First-principles data

Crystal, Case, Method, Remark, Hf 4f7/2 chemical shift referenced to the substrate's own Hf 4f7/2 line [eV]
fluorinated (-111) facet of m-HfO2 (θ_F = 18.3 nm⁻²), "surface Hf atom (bonded to 3 O and 4 F, and to S of the adsorbate; 2.1 Å below the adsorbate-free surface's top heavy atom) beside intact adsorbed EtSH, 0.76 nm⁻² coverage", PBEsol ΔSCF on r2SCAN+rVV10 geometries, "its lab check passed, but had no case like this; the surface is metastable, as it has a lower form; a bond of the surface opens; less sure for a transition metal in a compound", 0.81